DFT results

Q: What does WC give for Cu3RhCo2Al6 [Cmmm] (remark: doubtful: it includes the strain energy of another functional's geometry)?
A: The formation energy is -0.47 eV/atom.